Simulation summary

DFT-PBEsol predicts that ordered Sn0.875Si0.125 (P-43m, no. 215) has a mean atomic volume of 33 Å^3/atom. DFT (LDA) gives a film with its surfaces parallel to the (100) planes of ordered TiSi0.5Ge0.5 (thickness ≈ 7 Å, indices referred to the ordered cell) a D(E) averaged from about 0.2 eV below to about 0.2 eV above E_F of 0.730 states/eV per atom. DFT-PBEsol gives the (0001) surface of 2H-gold (12.0 Å slab) an average nearest-neighbour interatomic distance of 2.865 angstrom, a geometric slab thickness excluding atomic radii of 9.598 angstrom and a shortest interatomic contact of 2.865 angstrom. PBE+D3(BJ) predicts that the (10-10) surface of layered hexagonal aluminum nitride (14.3 Å slab) has an E_vac − E_CBM of 2.9 eV. Experiment gives AlN (wurtzite, P63mc) an electron affinity of 1.9 eV (298 K). DFT-PBEsol predicts that barium yttrium titanium oxide (Ba2YTi3O8) (P4/mmm, no. 123) has a D(E) averaged from about 0.4 eV below to about 0.4 eV above E_F of 0.309 states/eV per atom. DFT (LDA) predicts that the (001) surface of ordered Ta0.5Nb0.5W (C2/c, no. 15) (9.2 Å slab) (remark: doubtful: it includes the strain energy of another functional's geometry) has a surface energy of 3.3 J/m². DFT-PBE predicts that the Ta-Nb-W compound Ta5NbW6 (Cm, no. 8) has a mean atomic volume of 17 Å^3/atom. rev-vdW-DF2 gives lead incorporated on the bismuth sublattice (Pb(Bi)) (6-fold site) in Bi2TeI (R-3m, no. 166) (25% Pb-doped, at a (0001) biaxial strain of -1.6% (ordered structure's axes)) a lattice parameter a of 4.349 angstrom, a c-axis lattice parameter of 53.57 angstrom, an average bond length at the dopant site (6 nearest neighbors) of 3.254 angstrom and a relative change in mean atomic volume of -2.403 %. DFT (LDA) gives ordered Sn0.5Si0.5C (P-4m2, no. 115) a calculated electronic band gap of 1.1 eV. DFT (LDA) gives a neutral vacancy on the indium sublattice (V(In)) (site 2 of 3) in ordered In1.5Al0.5O3 (R3, no. 146) (40-atom supercell) a mean radial shift ⟨Δr⟩ of the defect's first neighbours (negative if inward) of 0.162 angstrom and a maximum host-atom displacement of 0.339 angstrom. rev-vdW-DF2 predicts that a 2D form of zinc bismuth telluride (ZnBi2Te4) (R-3m, no. 166) (2L) has a m_e* of 0.25 mₑ. DFT-PBEsol gives SbFeSe3 (R3, no. 146) a lattice parameter a of 6.733 angstrom and a c-axis lattice parameter of 16.92 angstrom. DFT-PBEsol gives SiC (P63/mmc) a D(E) averaged from about 0.2 eV below to about 0.2 eV above E_F of 0.120 states/eV per atom. rev-vdW-DF2 predicts that Ti substituting for Sc in ScGe2SbTe5 (P3m1) (1 in 4) has a lattice parameter a of 4.196 angstrom, a c-axis lattice parameter of 17.05 angstrom, an average bond length at the dopant site (6 nearest neighbors) of 2.868 angstrom and a relative change in mean atomic volume of -0.927 %. DFT-PBEsol predicts that O substituting for N (site 1 of 2) in Ta3CN2 (Cm) (1 in 12) has a D(E) averaged from about 0.4 eV below to about 0.4 eV above E_F of 0.368 states/eV per atom. DFT-PBE gives the (010) surface of Mn-Fe-Co compound MnFeCo2 (Immm, no. 71) (4.1 Å slab) a magnetic moment per atom of 2.5 Bohr magnetons per atom.